DFT results

r2SCAN+rVV10 shifted to the HSE06 gap run on LiAgNpCl6 (P-31c, #163) finished: ordinary index n_o at 589 nm (E ⊥ c) = 1.96, refractive index n_c at 589 nm = 1.95
r2SCAN shifted to the HSE06 gap run on Sr2(SeO4)F2 (C2/c) finished: zero-frequency electronic refractive index = 1.65, clamped-ion dielectric permittivity ε(∞) = 2.72, real refractive index (589 nm) = 1.66, long-wavelength Δn = 0.022, Δn(589 nm) = 0.023, Abbe no. = 66